[PET-OMat-S (machine-learned potential)] Hg2Mg2STe3 (Pmm2, no. 25): lowest zone-centre optic mode frequency (negative when imaginary) = 18.83 1/cm
[PET-OMat-S (machine-learned potential)] ordered SnSe0.5Te0.5 (R-3m, no. 166), pressurized to 6 GPa: lowest zone-centre optic mode frequency (negative when imaginary) = 72.46 1/cm
[PBE+D3] indium monosulfide (InS) (R3m, no. 160): lowest zone-centre optic mode frequency (negative when imaginary) = 47.06 1/cm
[PBE] LiNaO4Ta2 (P-3m1, no. 164): lowest zone-centre optic mode frequency (negative when imaginary) = 52.57 1/cm, orientationally averaged electronic relative permittivity ε_r,∞ = 7.552, isotropically averaged refractive index n(λ → ∞) = 2.748
[PBEsol] PbSb2O6-type SrSb2O6 (P-31m): lowest zone-centre optic mode frequency (negative when imaginary) = 125.1 1/cm, orientationally averaged electronic relative permittivity ε_r,∞ = 3.480, isotropically averaged refractive index n(λ → ∞) = 1.865, birefringence (n_e − n_o) = -0.180
[MACE-MPA-0 (machine-learned potential)] ScAlN2 (P-6m2), on the lattice of InAlN2: lowest zone-centre optic mode frequency (negative when imaginary) = -236.0 1/cm
[PBE] galena (lead(II) sulfide), (001)-plane biaxial strain: -0.5%: lowest zone-centre optic mode frequency (negative when imaginary) = 46.75 1/cm
[MACE-MPA-0 (machine-learned potential)] SrReO3 (P63mc) (remark: doubtful: it relaxed to a cell whose proportions differ from the given one's by over 8%): lowest zone-centre optic mode frequency (negative when imaginary) = -141.0 1/cm
[PBE+D3(BJ)] IrSe2 (P-3m1), +1.2% biaxial strain in the (0001) plane: lowest zone-centre optic mode frequency (negative when imaginary) = 150.3 1/cm
[PBE] rock salt titanium carbide (Fm-3m, no. 225), (111)-plane biaxial strain: +3%: lowest zone-centre optic mode frequency (negative when imaginary) = 438.7 1/cm
[PET-MAD-S 1.6 (machine-learned potential)] NaYSeTe (R3m): lowest zone-centre optic mode frequency (negative when imaginary) = 105.2 1/cm
[PBEsol] AlGaInP3 (Imm2, no. 44): lowest zone-centre optic mode frequency (negative when imaginary) = 74.06 1/cm, orientationally averaged electronic relative permittivity ε_r,∞ = 10.05, isotropically averaged refractive index n(λ → ∞) = 3.170
[SevenNet-l3i5 (machine-learned potential)] CdMg3O6Zn2 (P3m1, no. 156): lowest zone-centre optic mode frequency (negative when imaginary) = 45.72 1/cm
[PET-OMat-S (machine-learned potential)] O4TiV (Pc, no. 7): lowest zone-centre optic mode frequency (negative when imaginary) = 29.03 1/cm
[PBEsol] alpha-N2SZr2, (11-20)-plane biaxial strain: +2.4%, cell clamped out of plane: lowest zone-centre optic mode frequency (negative when imaginary) = 148.0 1/cm
[r²SCAN] CNTiV (P4/mmm, no. 123): lowest zone-centre optic mode frequency (negative when imaginary) = 251.2 1/cm
[SevenNet-0+D3(BJ) (machine-learned potential)] InN8ScY6 (R-3m, no. 166): lowest zone-centre optic mode frequency (negative when imaginary) = 50.14 1/cm
[PET-OMat-S (machine-learned potential)] C3GeSi3Sn (Pm, no. 6): lowest zone-centre optic mode frequency (negative when imaginary) = 89.65 1/cm
[LDA] CdSeSnTe (Pmm2, no. 25): lowest zone-centre optic mode frequency (negative when imaginary) = 42.50 1/cm
[r²SCAN+D3(BJ)] BST50 (BaSrTi2O6) (P4mm, no. 99), [100] axis strained uniaxially by +2.4%: lowest zone-centre optic mode frequency (negative when imaginary) = -221.6 1/cm
[PBEsol] ordered Ta0.5Nb0.5Sb (Imm2, no. 44): lowest zone-centre optic mode frequency (negative when imaginary) = 103.2 1/cm
[LDA] alpha-GeTe (R3m), -2.4% biaxial strain in the (0001) plane: lowest zone-centre optic mode frequency (negative when imaginary) = 108.3 1/cm
[PBEsol] ordered W0.5Mo0.5N (Pmm2, no. 25): lowest zone-centre optic mode frequency (negative when imaginary) = 110.3 1/cm
[PBE+D3(BJ)] ordered La2S1.5Te1.5 (R3m, no. 160): lowest zone-centre optic mode frequency (negative when imaginary) = 14.53 1/cm
[SevenNet-0 (machine-learned potential)] HfS3Se3W2, two-dimensional (2D) nanosheet: lowest zone-centre optic mode frequency (negative when imaginary) = 51.24 1/cm
[PBE+D3(BJ)] HfSSe (P3m1, no. 156), (0001)-plane biaxial strain: -1%: lowest zone-centre optic mode frequency (negative when imaginary) = 108.0 1/cm
[r²SCAN] ordered Ge0.75Si0.25 (C2/m, no. 12), +3% [001] uniaxial strain, lateral dimensions fixed: lowest zone-centre optic mode frequency (negative when imaginary) = 68.56 1/cm
[SevenNet-l3i5 (machine-learned potential)] CdF3H3Sn (Pmmm, no. 47): lowest zone-centre optic mode frequency (negative when imaginary) = -193.3 1/cm
[PET-OMat-S+D3(BJ) (machine-learned potential)] antimony sulfide (Sb2S3) (R-3m, no. 166), (0001)-plane biaxial strain: -2.4%: lowest zone-centre optic mode frequency (negative when imaginary) = 52.07 1/cm
[MACE-MPA-0 (machine-learned potential)] InO6Sn2Ta (P4/mmm, no. 123): lowest zone-centre optic mode frequency (negative when imaginary) = -220.3 1/cm
[LDA] beta-indium monoselenide (P63/mmc, no. 194): lowest zone-centre optic mode frequency (negative when imaginary) = 15.66 1/cm
[PET-OMAD-S (machine-learned potential)] ordered Sn0.5Ge0.25Si0.25 (P3m1, no. 156), (0001)-plane biaxial strain: +1.5%, cell clamped out of plane: lowest zone-centre optic mode frequency (negative when imaginary) = 42.32 1/cm